Calculations on intermetallic CaAu (space group Cmcm, orthorhombic) (r2SCAN-optimized geometry with lattice parameters a < c < b) with PBEsol + Boltzmann transport with a constant mean free path (remark: the same calculation in r2SCAN missed its lab check; a component's sign depends on the scattering that is assumed) yield an ordinary low-field Hall coefficient RH for B ∥ a at 295 K (negative for electrons) of -0.368 ×10⁻¹⁰ m³/C, an initial slope dρ_H/dB of the ordinary Hall resistivity for B ∥ b at 295 K (negative if electron-like) of 0.417 ×10⁻¹⁰ m³/C, a low-field ordinary Hall coeff. (295 K, B ∥ c, n-type negative) of -1.70 ×10⁻¹⁰ m³/C and a direction-averaged ordinary low-field Hall coefficient RH at 295 K (negative for electrons) of -0.551 ×10⁻¹⁰ m³/C. Calculations on intermetallic Pd13Tl9 (space group P-3m1, trigonal) (r2SCAN-optimized geometry) with r2SCAN + spin-orbit coupling + Boltzmann transport with a constant relaxation time (remark: the same calculation in r2SCAN missed its lab check on Hall coefficients for a constant mean free path; a component's sign depends on the scattering that is assumed) yield an ordinary low-field Hall coefficient RH for B ∥ a at 295 K (negative for electrons) of -3.05 ×10⁻¹⁰ m³/C, a low-field ordinary Hall coeff. (295 K, B ∥ c, n-type negative) of -0.516 ×10⁻¹⁰ m³/C and a direction-averaged ordinary low-field Hall coefficient RH at 295 K (negative for electrons) of -2.20 ×10⁻¹⁰ m³/C. With PBEsol + Boltzmann transport with a constant relaxation time, we obtain for intermetallic CaCuIn2 (space group Cmcm, orthorhombic) (r2SCAN-optimized geometry with lattice parameters a < c < b) (remark: the same calculation in r2SCAN missed its lab check on Hall coefficients for a constant mean free path) an ordinary low-field Hall coefficient RH for B ∥ a at 295 K (negative for electrons) of -1.72 ×10⁻¹⁰ m³/C, an initial slope dρ_H/dB of the ordinary Hall resistivity for B ∥ b at 295 K (negative if electron-like) of 4.73 ×10⁻¹⁰ m³/C, a low-field ordinary Hall coeff. (295 K, B ∥ c, n-type negative) of 4.31 ×10⁻¹⁰ m³/C and a direction-averaged ordinary low-field Hall coefficient RH at 295 K (negative for electrons) of 2.44 ×10⁻¹⁰ m³/C. Calculations on hexagonal Nb5Ge3 (r2SCAN-optimized geometry) with r2SCAN + spin-orbit coupling + Boltzmann transport with a constant relaxation time (remark: the same calculation in r2SCAN missed its lab check on Hall coefficients for a constant mean free path; the mean Hall coefficient's sign depends on the scattering that is assumed) yield an ordinary low-field Hall coefficient RH for B ∥ a at 295 K (negative for electrons) of 1.03 ×10⁻¹⁰ m³/C, a low-field ordinary Hall coeff. (295 K, B ∥ c, n-type negative) of -13.0 ×10⁻¹⁰ m³/C and a direction-averaged ordinary low-field Hall coefficient RH at 295 K (negative for electrons) of -3.65 ×10⁻¹⁰ m³/C. With LAK + Boltzmann transport with a constant relaxation time, we obtain for YRh2Si2 (space group I4/mmm) (r2SCAN structure) (remark: the same calculation in r2SCAN missed its lab check on Hall coefficients for a constant mean free path) an ordinary low-field Hall coefficient RH for B ∥ a at 295 K (negative for electrons) of 6.88 ×10⁻¹⁰ m³/C, a low-field ordinary Hall coeff. (295 K, B ∥ c, n-type negative) of 6.83 ×10⁻¹⁰ m³/C and a direction-averaged ordinary low-field Hall coefficient RH at 295 K (negative for electrons) of 6.86 ×10⁻¹⁰ m³/C. With LAK + Boltzmann transport with a constant relaxation time, we obtain for rock salt scandium monoselenide (space group Fm-3m, cubic) (r2SCAN-optimized geometry) (remark: the same calculation in r2SCAN missed its lab check on Hall coefficients for a constant mean free path; the lattice has imaginary phonons at 295 K in one or more functionals) an ordinary Hall effect (OHE) coefficient at 295 K (weak field, negative for electrons) of -2.00 ×10⁻¹⁰ m³/C. Calculations on intermetallic La4Rh3 (space group I-43d, cubic) (r2SCAN-optimized geometry) with LAK + Boltzmann transport with a constant relaxation time (remark: the same calculation in r2SCAN missed its lab check on Hall coefficients for a constant mean free path) yield an ordinary Hall effect (OHE) coefficient at 295 K (weak field, negative for electrons) of -1.66 ×10⁻¹⁰ m³/C. With r2SCAN + spin-orbit coupling + Boltzmann transport with a constant relaxation time, we obtain for rhodium tin boride (Rh6Sn4B) (space group P63/mmc, hexagonal) (r2SCAN-optimized geometry) (remark: the same calculation in r2SCAN missed its lab check on Hall coefficients for a constant mean free path; a component's sign depends on the scattering that is assumed; so anisotropic that a polycrystal's value can lie far from the mean) an ordinary low-field Hall coefficient RH for B ∥ a at 295 K (negative for electrons) of 10.3 ×10⁻¹⁰ m³/C, a low-field ordinary Hall coeff. (295 K, B ∥ c, n-type negative) of -6.76 ×10⁻¹⁰ m³/C and a direction-averaged ordinary low-field Hall coefficient RH at 295 K (negative for electrons) of 4.58 ×10⁻¹⁰ m³/C. With PBEsol + Boltzmann transport with a constant mean free path, we obtain for Bi7Cu4S12 (space group C2/m) (r2SCAN structure, axes b < c < a) (remark: the same calculation in r2SCAN missed its lab check; a component's sign depends on the scattering that is assumed; so anisotropic that a polycrystal's value can lie far from the mean) a direction-averaged ordinary low-field Hall coefficient RH at 295 K (negative for electrons) of -52.8 ×10⁻¹⁰ m³/C. Calculations on rock-salt SnP (space group Fm-3m) (r2SCAN structure) with PBEsol + Boltzmann transport with a constant relaxation time (remark: the same calculation in r2SCAN missed its lab check on Hall coefficients for a constant mean free path) yield an ordinary Hall effect (OHE) coefficient at 295 K (weak field, negative for electrons) of -1.82 ×10⁻¹⁰ m³/C. Calculations on Mo3Te4 (space group R-3) (r2SCAN structure) with LAK + Boltzmann transport with a constant relaxation time (remark: the same calculation in r2SCAN missed its lab check on Hall coefficients for a constant mean free path; the mean Hall coefficient's sign depends on the scattering that is assumed) yield an ordinary low-field Hall coefficient RH for B ∥ a at 295 K (negative for electrons) of -22.9 ×10⁻¹⁰ m³/C, a low-field ordinary Hall coeff. (295 K, B ∥ c, n-type negative) of 29.6 ×10⁻¹⁰ m³/C and a direction-averaged ordinary low-field Hall coefficient RH at 295 K (negative for electrons) of -5.38 ×10⁻¹⁰ m³/C. With LAK + Boltzmann transport with a constant relaxation time, we obtain for C40 tantalum digermanide (r2SCAN-optimized geometry) (remark: the same calculation in r2SCAN missed its lab check on Hall coefficients for a constant mean free path) an ordinary low-field Hall coefficient RH for B ∥ a at 295 K (negative for electrons) of 0.691 ×10⁻¹⁰ m³/C, a low-field ordinary Hall coeff. (295 K, B ∥ c, n-type negative) of 1.29 ×10⁻¹⁰ m³/C and a direction-averaged ordinary low-field Hall coefficient RH at 295 K (negative for electrons) of 0.892 ×10⁻¹⁰ m³/C. With PBEsol + Boltzmann transport with a constant mean free path, we obtain for intermetallic Y2CoGa8 (space group P4/mmm, tetragonal) (r2SCAN-optimized geometry) (remark: the same calculation in r2SCAN missed its lab check; so anisotropic that a polycrystal's value can lie far from the mean) an ordinary low-field Hall coefficient RH for B ∥ a at 295 K (negative for electrons) of -2.86 ×10⁻¹⁰ m³/C, a low-field ordinary Hall coeff. (295 K, B ∥ c, n-type negative) of -3.11 ×10⁻¹⁰ m³/C and a direction-averaged ordinary low-field Hall coefficient RH at 295 K (negative for electrons) of -2.94 ×10⁻¹⁰ m³/C. With HSE06 + Boltzmann transport with a constant mean free path, we obtain for intermetallic PdSn3 (space group Cmce, orthorhombic) (r2SCAN-relaxed structure, b < c < a) (remark: the same calculation in r2SCAN missed its lab check) an ordinary low-field Hall coefficient RH for B ∥ a at 295 K (negative for electrons) of -5.34 ×10⁻¹⁰ m³/C, an initial slope dρ_H/dB of the ordinary Hall resistivity for B ∥ b at 295 K (negative if electron-like) of 2.70 ×10⁻¹⁰ m³/C, a low-field ordinary Hall coeff. (295 K, B ∥ c, n-type negative) of -2.24 ×10⁻¹⁰ m³/C and a direction-averaged ordinary low-field Hall coefficient RH at 295 K (negative for electrons) of -1.63 ×10⁻¹⁰ m³/C. With LAK + Boltzmann transport with a constant relaxation time, we obtain for intermetallic HfPdGa (space group P-62c, hexagonal) (r2SCAN-optimized geometry) (remark: the same calculation in r2SCAN missed its lab check on Hall coefficients for a constant mean free path; so anisotropic that a polycrystal's value can lie far from the mean) an ordinary low-field Hall coefficient RH for B ∥ a at 295 K (negative for electrons) of -12.3 ×10⁻¹⁰ m³/C, a low-field ordinary Hall coeff. (295 K, B ∥ c, n-type negative) of -2.68 ×10⁻¹⁰ m³/C and a direction-averaged ordinary low-field Hall coefficient RH at 295 K (negative for electrons) of -9.08 ×10⁻¹⁰ m³/C. With HSE06 + Boltzmann transport with a constant relaxation time, we obtain for calcium rhodium boride (Ca3Rh8B6) (space group Fmmm, orthorhombic) (relaxed using the r2SCAN functional, a the shortest axis and c the longest) (remark: the same calculation in r2SCAN missed its lab check on Hall coefficients for a constant mean free path) an ordinary low-field Hall coefficient RH for B ∥ a at 295 K (negative for electrons) of 5.33 ×10⁻¹⁰ m³/C, an initial slope dρ_H/dB of the ordinary Hall resistivity for B ∥ b at 295 K (negative if electron-like) of 1.12 ×10⁻¹⁰ m³/C, a low-field ordinary Hall coeff. (295 K, B ∥ c, n-type negative) of 3.58 ×10⁻¹⁰ m³/C and a direction-averaged ordinary low-field Hall coefficient RH at 295 K (negative for electrons) of 3.34 ×10⁻¹⁰ m³/C. Calculations on L12 Pd3Pb (r2SCAN-optimized geometry) with HSE06 + Boltzmann transport with a constant mean free path (remark: the same calculation in r2SCAN missed its lab check) yield an ordinary Hall effect (OHE) coefficient at 295 K (weak field, negative for electrons) of 46.5 ×10⁻¹⁰ m³/C. With PBEsol + Boltzmann transport with electron-phonon scattering, we obtain for intermetallic YPb3 (space group Pm-3m, cubic) (remark: the same calculation in r2SCAN missed its lab check on Hall coefficients for a constant mean free path) an ordinary Hall effect (OHE) coefficient at 295 K (weak field, negative for electrons) of 0.605 ×10⁻¹⁰ m³/C and a Hall mobility limited by electron-phonon scattering at T = 295 K of 2.6 cm² V⁻¹ s⁻¹. With r2SCAN + Boltzmann transport with a constant mean free path, we obtain for intermetallic Ca2Pt2In (space group C2/c, monoclinic) (r2SCAN-relaxed structure, b < c < a) (remark: this method missed its lab check; the mean Hall coefficient's sign depends on the scattering that is assumed; the bands' parts of the mean Hall coefficient nearly cancel, so unequal scattering could change even its sign) a direction-averaged ordinary low-field Hall coefficient RH at 295 K (negative for electrons) of 2.98 ×10⁻¹⁰ m³/C. With HSE06 + Boltzmann transport with a constant relaxation time, we obtain for intermetallic Rh2Ga9 (space group Pc, monoclinic) (r²SCAN geometry, b < a < c setting) (remark: the same calculation in r2SCAN missed its lab check on Hall coefficients for a constant mean free path) a direction-averaged ordinary low-field Hall coefficient RH at 295 K (negative for electrons) of -1.68 ×10⁻¹⁰ m³/C. With HSE06 + Boltzmann transport with a constant relaxation time, we obtain for La3Ge3Cl2 (space group C2/m, monoclinic) (r2SCAN-relaxed structure, b < c < a) (remark: the same calculation in r2SCAN missed its lab check on Hall coefficients for a constant mean free path; without dispersion, so weakly bound layers or chains may lie too far apart; the mean Hall coefficient's sign depends on the scattering that is assumed; so anisotropic that a polycrystal's value can lie far from the mean) a direction-averaged ordinary low-field Hall coefficient RH at 295 K (negative for electrons) of -1.73 ×10⁻¹⁰ m³/C. With LAK + Boltzmann transport with a constant relaxation time, we obtain for L12 NbRu3 (space group Pm-3m, cubic) (r2SCAN-optimized geometry) (remark: the same calculation in r2SCAN missed its lab check on Hall coefficients for a constant mean free path) an ordinary Hall effect (OHE) coefficient at 295 K (weak field, negative for electrons) of 1.41 ×10⁻¹⁰ m³/C. Calculations on Nb5Ge3B (space group P63/mcm, hexagonal) (r2SCAN-optimized geometry) with LAK + Boltzmann transport with a constant mean free path (remark: the same calculation in r2SCAN missed its lab check; a component's sign depends on the scattering that is assumed) yield an ordinary low-field Hall coefficient RH for B ∥ a at 295 K (negative for electrons) of -1.38 ×10⁻¹⁰ m³/C, a low-field ordinary Hall coeff. (295 K, B ∥ c, n-type negative) of 1.77 ×10⁻¹⁰ m³/C and a direction-averaged ordinary low-field Hall coefficient RH at 295 K (negative for electrons) of -0.327 ×10⁻¹⁰ m³/C. With HSE06 + Boltzmann transport with a constant relaxation time, we obtain for iridium antimonide (IrSb) (space group P63/mmc, hexagonal) (r2SCAN-optimized geometry) (remark: the same calculation in r2SCAN missed its lab check on Hall coefficients for a constant mean free path; the lattice has imaginary phonons at 295 K in one or more functionals; a component's sign depends on the scattering that is assumed) an ordinary low-field Hall coefficient RH for B ∥ a at 295 K (negative for electrons) of 0.621 ×10⁻¹⁰ m³/C, a low-field ordinary Hall coeff. (295 K, B ∥ c, n-type negative) of 1.80 ×10⁻¹⁰ m³/C and a direction-averaged ordinary low-field Hall coefficient RH at 295 K (negative for electrons) of 1.01 ×10⁻¹⁰ m³/C. With HSE06 + Boltzmann transport with a constant relaxation time, we obtain for intermetallic LiPt2 (space group Fd-3m, cubic) (r2SCAN-optimized geometry) (remark: the same calculation in r2SCAN missed its lab check on Hall coefficients for a constant mean free path) an ordinary Hall effect (OHE) coefficient at 295 K (weak field, negative for electrons) of 1.79 ×10⁻¹⁰ m³/C. With r2SCAN + Boltzmann transport with electron-phonon scattering, we obtain for ε-Cu3Sn (space group Pmmn) (axes a < c < b) (remark: this method missed its lab check on Hall coefficients for a constant mean free path) an ordinary low-field Hall coefficient RH for B ∥ a at 295 K (negative for electrons) of 0.181 ×10⁻¹⁰ m³/C, an initial slope dρ_H/dB of the ordinary Hall resistivity for B ∥ b at 295 K (negative if electron-like) of 0.499 ×10⁻¹⁰ m³/C, a low-field ordinary Hall coeff. (295 K, B ∥ c, n-type negative) of 1.27 ×10⁻¹⁰ m³/C, a direction-averaged ordinary low-field Hall coefficient RH at 295 K (negative for electrons) of 0.650 ×10⁻¹⁰ m³/C and a phonon-limited Hall mobility at 295 K from direction-averaged transport coefficients of 11 cm² V⁻¹ s⁻¹. With PBEsol + Boltzmann transport with a constant relaxation time, we obtain for tin niobium sulfide (SnNb3S6) (space group P6322, hexagonal) (r2SCAN-optimized geometry) (remark: the same calculation in r2SCAN missed its lab check on Hall coefficients for a constant mean free path; so anisotropic that a polycrystal's value can lie far from the mean) an ordinary low-field Hall coefficient RH for B ∥ a at 295 K (negative for electrons) of 4.72 ×10⁻¹⁰ m³/C, a low-field ordinary Hall coeff. (295 K, B ∥ c, n-type negative) of 14.2 ×10⁻¹⁰ m³/C and a direction-averaged ordinary low-field Hall coefficient RH at 295 K (negative for electrons) of 7.89 ×10⁻¹⁰ m³/C. With LAK + Boltzmann transport with a constant relaxation time, we obtain for intermetallic LuAu3 (space group Pmmn, orthorhombic) (r2SCAN-optimized geometry with lattice parameters a < c < b) (remark: the same calculation in r2SCAN missed its lab check on Hall coefficients for a constant mean free path; the mean Hall coefficient's sign depends on the scattering that is assumed) an ordinary low-field Hall coefficient RH for B ∥ a at 295 K (negative for electrons) of -2.69 ×10⁻¹⁰ m³/C, an initial slope dρ_H/dB of the ordinary Hall resistivity for B ∥ b at 295 K (negative if electron-like) of -2.80 ×10⁻¹⁰ m³/C, a low-field ordinary Hall coeff. (295 K, B ∥ c, n-type negative) of 0.499 ×10⁻¹⁰ m³/C and a direction-averaged ordinary low-field Hall coefficient RH at 295 K (negative for electrons) of -1.66 ×10⁻¹⁰ m³/C. Calculations on intermetallic La3Pt4 (space group R-3, rhombohedral) (r2SCAN-optimized geometry) with HSE06 + Boltzmann transport with a constant relaxation time (remark: the same calculation in r2SCAN missed its lab check on Hall coefficients for a constant mean free path; the mean Hall coefficient's sign depends on the scattering that is assumed) yield an ordinary low-field Hall coefficient RH for B ∥ a at 295 K (negative for electrons) of 1.50 ×10⁻¹⁰ m³/C, a low-field ordinary Hall coeff. (295 K, B ∥ c, n-type negative) of 10.4 ×10⁻¹⁰ m³/C and a direction-averaged ordinary low-field Hall coefficient RH at 295 K (negative for electrons) of 4.46 ×10⁻¹⁰ m³/C. With LAK + Boltzmann transport with a constant relaxation time, we obtain for rock-salt HfC (space group Fm-3m) (r2SCAN structure) (remark: the same calculation in r2SCAN missed its lab check on Hall coefficients for a constant mean free path; the mean Hall coefficient's sign depends on the scattering that is assumed) an ordinary Hall effect (OHE) coefficient at 295 K (weak field, negative for electrons) of -2.55 ×10⁻¹⁰ m³/C. With HSE06 + Boltzmann transport with a constant relaxation time, we obtain for inverse perovskite La3InN (r2SCAN-optimized geometry) (remark: the same calculation in r2SCAN missed its lab check on Hall coefficients for a constant mean free path; without dispersion, so weakly bound layers or chains may lie too far apart) an ordinary Hall effect (OHE) coefficient at 295 K (weak field, negative for electrons) of -5.42 ×10⁻¹⁰ m³/C. With HSE06 + Boltzmann transport with a constant mean free path, we obtain for diruthenium phosphide (Ru2P) (space group Pnma, orthorhombic) (r²SCAN geometry, b < a < c setting) (remark: the same calculation in r2SCAN missed its lab check; a component's sign depends on the scattering that is assumed) an ordinary low-field Hall coefficient RH for B ∥ a at 295 K (negative for electrons) of 3.14 ×10⁻¹⁰ m³/C, an initial slope dρ_H/dB of the ordinary Hall resistivity for B ∥ b at 295 K (negative if electron-like) of 3.15 ×10⁻¹⁰ m³/C, a low-field ordinary Hall coeff. (295 K, B ∥ c, n-type negative) of -4.90 ×10⁻¹⁰ m³/C and a direction-averaged ordinary low-field Hall coefficient RH at 295 K (negative for electrons) of 0.464 ×10⁻¹⁰ m³/C.